Calculated properties

Calculations on ordered GaPSe0.75S3.25 (No. 1) with r2SCAN+rVV10 yield a m*_DOS,e of 0.94 m₀, a smallest principal value of the conduction-band effective mass tensor of 0.58 m₀, a heaviest principal electron mass of 1.44 m₀, an energy separation to the next conduction band at the CBM of 0.52 eV, a hole density-of-states effective mass of 0.90 m₀ and a minimum eigenvalue of the hole effective-mass tensor of 0.63 m₀.

With r2SCAN+rVV10, we obtain for tetradymite-type Sb2Te2Se a m*_DOS,e of 0.104 m₀, a smallest principal value of the conduction-band effective mass tensor of 0.116 m₀, a heaviest principal electron mass of 0.132 m₀, an energy separation to the next conduction band at the CBM of 0.45 eV, a hole density-of-states effective mass of 0.11 m₀ and a minimum eigenvalue of the hole effective-mass tensor of 0.12 m₀.

Calculations on ordered CaMn2As1.5P0.5 (No. 99) with r2SCAN+rVV10 yield a m*_DOS,e of 1.02 m₀, a smallest principal value of the conduction-band effective mass tensor of 0.52 m₀, a heaviest principal electron mass of 1.30 m₀, an energy separation to the next conduction band at the CBM of 0.05 eV, a hole density-of-states effective mass of 2.37 m₀ and a minimum eigenvalue of the hole effective-mass tensor of 0.41 m₀.

Calculations on Ag1 Ba1 P1 (No. 194) with r2SCAN+rVV10 yield a m*_DOS,e of 1.11 m₀, a smallest principal value of the conduction-band effective mass tensor of 0.43 m₀, a heaviest principal electron mass of 0.92 m₀, an energy separation to the next conduction band at the CBM of 0.13 eV, a hole density-of-states effective mass of 0.43 m₀ and a minimum eigenvalue of the hole effective-mass tensor of 0.16 m₀.

With DFT-r2SCAN, we obtain for K2Se3 (Cmc21) a m*_DOS,e of 0.94 m₀, a smallest principal value of the conduction-band effective mass tensor of 0.25 m₀, a heaviest principal electron mass of 6.66 m₀, an energy separation to the next conduction band at the CBM of 1.10 eV, a hole density-of-states effective mass of 4.19 m₀ and a minimum eigenvalue of the hole effective-mass tensor of 1.49 m₀.

Calculations on Be2 S4 Si1 (No. 82) with DFT-r2SCAN yield a m*_DOS,e of 0.44 m₀, a smallest principal value of the conduction-band effective mass tensor of 0.31 m₀, a heaviest principal electron mass of 0.93 m₀, an energy separation to the next conduction band at the CBM of 1.00 eV, a hole density-of-states effective mass of 6.37 m₀ and a minimum eigenvalue of the hole effective-mass tensor of 0.90 m₀.

Calculations on Ca1 Mn2 Sb2 (No. 164) with DFT-r2SCAN yield a m*_DOS,e of 2.66 m₀, a smallest principal value of the conduction-band effective mass tensor of 0.78 m₀, a heaviest principal electron mass of 1.33 m₀, an energy separation to the next conduction band at the CBM of 0.83 eV, a hole density-of-states effective mass of 0.80 m₀ and a minimum eigenvalue of the hole effective-mass tensor of 0.32 m₀.

Calculations on K1 Mn2 Sb1 Se1 (No. 107) with DFT-r2SCAN yield a m*_DOS,e of 2.10 m₀, a smallest principal value of the conduction-band effective mass tensor of 1.27 m₀, a heaviest principal electron mass of 1.61 m₀, an energy separation to the next conduction band at the CBM of 0.24 eV, a hole density-of-states effective mass of 1.63 m₀ and a minimum eigenvalue of the hole effective-mass tensor of 0.28 m₀.